[DFT-HSE06] Pb3SnSe3Te (space group Amm2, no. 38), neutral vacancy on the Se sublattice (next to 4 Pb and 2 Sn), calculated in a cell of 32 atoms: calculated E_LUMO − E_HOMO = 0.000 eV
[HISS] La2ScFeO6 (space group P-1, no. 2) (remark: not the ground state): calculated E_LUMO − E_HOMO = 4.363 eV, highest spin magnetic moment among all atomic sites = 4.227 μB
[DD-r²SCANH] wolframite-type MgWO4 (space group P2/c), Zn substituting for W, 1 in 4: calculated E_LUMO − E_HOMO = 2.598 eV, M_tot per cell = 4 μB, highest spin magnetic moment among all atomic sites = 0.869 μB
[DFT-HSE06] CaAs2 (space group P21/m, no. 11), substitutional Ge impurity at the As site (site 2 of 2), sublattice concentration 1/16: calculated E_LUMO − E_HOMO = 0.000 eV